Formula; Space group; Theory; Result
HfNiGe; Pnma; r2SCAN; "states at the Fermi level per eV per atom of its element (Hf 5d) 0.16; states at the Fermi level per eV per atom of its element (Ni 3d) 0.15; states at the Fermi level per eV per atom of its element (Ge 4s) 0.001; states at the Fermi level per eV per atom of its element (Ge 4p) 0.040"
LaRu₂GaC; Cmcm; r2SCAN; "states at the Fermi level per eV per atom of its element (La 5d) 0.64; states at the Fermi level per eV per atom of its element (La 4f) 0.095; states at the Fermi level per eV per atom of its element (Ru 4d) 1.29; states at the Fermi level per eV per atom of its element (Ga 4s) 0.043; states at the Fermi level per eV per atom of its element (Ga 4p) 0.42; states at the Fermi level per eV per atom of its element (C 2p) 0.22"
La₆CoRh₂Ir; R3; r2SCAN; "states at the Fermi level per eV per atom of its element (La 5d) 0.47; states at the Fermi level per eV per atom of its element (La 4f) 0.051; states at the Fermi level per eV per atom of its element (Co 3d) 0.28; states at the Fermi level per eV per atom of its element (Rh 4d) 0.13; states at the Fermi level per eV per atom of its element (Ir 5d) 0.13"
ZrTaNb₁₄; Cmmm; r2SCAN; "states at the Fermi level per eV per atom of its element (Zr 4d) 1.30; states at the Fermi level per eV per atom of its element (Ta 5d) 1.14; states at the Fermi level per eV per atom of its element (Nb 4d) 1.21"
Cs₄Ag₃CaF₁₂; Im3̄m; r2SCAN; "states at the Fermi level per eV per atom of its element (Ag 4d) 0.50; states at the Fermi level per eV per atom of its element (Ca 3d) 0.010; states at the Fermi level per eV per atom of its element (F 2p) 0.090"
MnTaS4; P2/m; r2SCAN+rVV10; "states at the Fermi level per eV per atom of its element (Mn 3d) 0.31; states at the Fermi level per eV per atom of its element (Ta 5d) 0.62; states at the Fermi level per eV per atom of its element (S 3p) 0.17"
InTi5Se8; C2/m; r2SCAN; "states at the Fermi level per eV per atom of its element (In 5s) 0.013; states at the Fermi level per eV per atom of its element (In 5p) 0.15; states at the Fermi level per eV per atom of its element (Ti 3d) 0.84; states at the Fermi level per eV per atom of its element (Se 4p) 0.060"
Ga₇Al; Fm3̄m; r2SCAN; "states at the Fermi level per eV per atom of its element (Ga 4s) 0.13; states at the Fermi level per eV per atom of its element (Ga 4p) 0.27; states at the Fermi level per eV per atom of its element (Al 3p) 0.22"